First-principles data

According to r2SCAN+rVV10, Pbam Ti9Se2(010) on P4/nmm BaHCl(001) (remark: this method failed a lab check: work of separation) has an interface separation energy of 0.571 J/m².